Computed values

Zn₃Bi₂S₂Cl₈ (space group #12) | PBE0@PBE | calculated band gap 4.39 eV